Computed values

[AFQMC] SrMgC4 (space group Cmmm): cohesive energy of the solid = 5.455 eV per atom
[AFQMC] LiO (dilithium peroxide) (space group P-6m2, No. 187): cohesive energy of the solid = 3.733 eV per atom
[AFQMC] H4NF (space group P-43m, No. 215): cohesive energy of the solid = 3.448 eV per atom
[AFQMC] TlAlPAs (space group Cc, No. 9): cohesive energy of the solid = 3.330 eV per atom
[AFQMC] B3P2Sb (space group P-4m2): cohesive energy of the solid = 4.761 eV per atom
[AFQMC] KAlSe2 (space group I-42d, No. 122): cohesive energy of the solid = 3.743 eV per atom
[AFQMC] KTlI2 (space group R3m, No. 160): cohesive energy of the solid = 2.701 eV per atom
[AFQMC] NaCaP (space group F-43m): cohesive energy of the solid = 3.086 eV per atom
[AFQMC] AlAsSnSe (space group P3m1): cohesive energy of the solid = 3.605 eV per atom
[AFQMC] Zn2SiO4 (zinc orthosilicate) (space group I-42m, No. 121): cohesive energy of the solid = 4.942 eV per atom
[AFQMC] B2NSb (space group I-42d, No. 122): cohesive energy of the solid = 4.571 eV per atom
[AFQMC] Ca2BeN2 (space group I4/mmm, No. 139): cohesive energy of the solid = 4.438 eV per atom
[AFQMC] AlSiP (space group Cm, No. 8): cohesive energy of the solid = 4.417 eV per atom
[AFQMC] LiHF (space group C2/m): cohesive energy of the solid = 3.712 eV per atom
[AFQMC] cubic boron monoarsenide: cohesive energy of the solid = 4.627 eV per atom
[AFQMC] BaBiAsO6 (space group P312, No. 149): cohesive energy of the solid = 4.355 eV per atom
[AFQMC] KBiTe2 (space group R3m): cohesive energy of the solid = 2.747 eV per atom
[AFQMC] K3HCl2 (space group P-3m1, No. 164): cohesive energy of the solid = 2.854 eV per atom
[AFQMC] Sr2SeS2 (space group C2/m): cohesive energy of the solid = 4.217 eV per atom
[AFQMC] H3OI (space group R3m, No. 160): cohesive energy of the solid = 2.930 eV per atom
[AFQMC] ZnAl2SiN4 (space group I-42m, No. 121): cohesive energy of the solid = 5.381 eV per atom
[AFQMC] RbAgBr2 (space group R-3m, No. 166): cohesive energy of the solid = 2.805 eV per atom
[AFQMC] SrMgO4 (space group C2, No. 5): cohesive energy of the solid = 4.221 eV per atom
[AFQMC] KGeP (space group R3m, No. 160): cohesive energy of the solid = 3.146 eV per atom